{"formula": "Y2ScCu3", "sg": "P4/mmm", "xc": "PET-OMAD-S (machine-learned potential)", "ΔEf [eV per atom]": -0.2}
{"formula": "HfSnS2Te2", "sg": "P-3m1", "xc": "rVV10", "remark": "without LO-TO splitting", "highest-frequency Γ mode without LO–TO splitting [1/cm]": 293}
{"formula": "Pt7Cu", "sg": "Fm-3m", "xc": "EAM (force field)", "remark": "without LO-TO splitting", "highest-frequency Γ mode without LO–TO splitting [1/cm]": 190}
{"formula": "Zn5Se2Te3", "sg": "I-4m2", "xc": "r2SCAN", "remark": "without LO-TO splitting", "highest-frequency Γ mode without LO–TO splitting [1/cm]": 220}
{"formula": "IrCoZnGa", "sg": "F-43m", "xc": "MACE-MPA-0 (machine-learned potential)", "VRH shear modulus G [GPa]": 67.83, "isotropic Young's modulus in the Voigt–Reuss–Hill (VRH) scheme [GPa]": 181.9, "elastic stiffness coefficient c11 [GPa]": 244.6, "elastic stiffness coefficient c12 [GPa]": 163.7, "elastic stiffness coefficient c44 [GPa]": 95.89, "ν (Hill average)": 0.341}
{"formula": "Cd6HgTe7", "sg": "R3m", "xc": "PBEsol", "bulk elastic modulus [GPa]": 41}
{"formula": "K2NaInBr4", "sg": "P2/m", "xc": "r2SCAN", "CBM effective mass [m0]": 0.60}
{"formula": "KCoO2", "sg": "P4/nmm", "case": "+1% biaxial strain in the (001) plane", "xc": "PET-OMat-S (machine-learned potential)", "remark": "not the ground state", "total energy per atom referenced to zero strain [meV per atom]": 1.527, "average in-plane stress (tensile positive) [GPa]": 1.683}